Crystal  Case  Method  Remark  Quadrupole coupling C_Q of ⁷¹Ga [MHz]
am-InGaZnO₄  Ga atom (bonded to 4 O at 1.83 to 1.89 Å), defect-free, quenched sample 3  LAK on r²SCAN geometries  such values missed their lab check; a learned potential made the glass  18.6